HSE06 on r²SCAN geometries gives an O atom (neighbours Ga at 1.89 Å (which has 4 O), Ga at 1.91 Å (4 O), Zn at 2.08 Å (4 O), Zn at 2.14 Å (4 O); 2.8 Å from the defect) at an O vacancy (charge 0; the missing O was bonded to 2 Ga and 1 Zn; nearest metals Ga at 1.3 Å, Zn at 1.9 Å, Ga at 2.5 Å, Ga at 3.1 Å and Zn at 3.4 Å) in glassy InGaZnO4 (remark: such values missed their lab check; a learned potential made the glass) a quadrupole coupling C_Q of ¹⁷O of 4.27 MHz and a field-gradient asymmetry η of 0.38.